DFT results

## Pb3HgS4 (Pm-3m)
PET-OMat-S (machine-learned potential) results
remark: doubtful: the cell and its end members may not have kept one structure
energy of mixing from PbS and HgS in the Fm-3m structure: 24.93 meV/atom

## PbHgS2 (P4/mmm)
WC results
remark: doubtful: it includes the strain energy of another functional's geometry
energy of mixing from PbS and HgS in the Fm-3m structure: 44.54 meV/atom